{"formula": "ScGaO3", "sg": "C2/m", "xc": "PBEsol", "electron effective mass [mₑ]": 0.42}
{"formula": "WSSe", "sg": "R3m, No. 160", "xc": "PBE+D3(BJ)", "electron effective mass [mₑ]": 0.49}
{"formula": "Li2SbAsO6", "sg": "R3", "xc": "r2SCAN", "electron effective mass [mₑ]": 0.49}
{"formula": "bulk Janus 3R-MoSSe", "case": "two-dimensional crystal, 2-layer", "xc": "PBE+D3(BJ)", "remark": "doubtful", "electron effective mass [mₑ]": 0.55}
{"formula": "indium aluminum oxide (InAlO3)", "sg": "Cm, No. 8", "xc": "PBE", "electron effective mass [mₑ]": 0.27}
{"formula": "Zn3STe2", "sg": "I-4m2, No. 119", "xc": "PBE", "electron effective mass [mₑ]": 0.10}
{"formula": "hafnium sulfide (HfS3)", "sg": "P21/m, No. 11", "case": "two-dimensional crystal, layer count 1", "xc": "LDA", "electron effective mass [mₑ]": 0.41}
{"formula": "hafnium zirconium tin oxide (HfZr2SnO8)", "sg": "I-4, No. 82", "xc": "PW91", "electron effective mass [mₑ]": 0.94}
{"formula": "orthorhombic GeSe", "case": "two-dimensional crystal, 2-layer", "xc": "RPBE", "electron effective mass [mₑ]": 0.16}
{"formula": "ordered Ba0.5Ca1.5ZnN2", "sg": "Amm2, No. 38", "xc": "PBE", "remark": "doubtful", "electron effective mass [mₑ]": 0.37}
{"formula": "NbBi2Li4SbO12", "sg": "Imm2, No. 44", "xc": "LDA", "electron effective mass [mₑ]": 0.62}
{"formula": "PbHfZr2Ba4O12", "sg": "I4/mmm, No. 139", "xc": "PBEsol", "remark": "doubtful", "electron effective mass [mₑ]": 0.49}